Calculations on CoGe (Pm-3m, No. 221) with PET-OMat-S (machine-learned potential) yield a compression modulus of 146 GPa. With DFT (PBEsol), we obtain for MgY (Pm-3m, No. 221) (fixed YZn cell) a compression modulus of 81 GPa. Calculations on Co6Ge3MgSi3 (P-6m2, No. 187) with PET-OMat-S (machine-learned potential) yield a compression modulus of 165 GPa. With PET-OMat-S (machine-learned potential), we obtain for L12 LaPd3 (Pm-3m) a compression modulus of 107 GPa. With DFT-LDA, we obtain for cubic perovskite O3SnSr a compression modulus of 173 GPa. With DFT (PBEsol), we obtain for NiSn2Zn (P-3m1, No. 164) a compression modulus of 88 GPa. Calculations on InF3 (R-3c) with DFT (PBEsol) yield a compression modulus of 18 GPa. With PET-OMat-S+D3(BJ) (machine-learned potential), we obtain for HgSe2Sn (Cm, No. 8) a compression modulus of 25 GPa.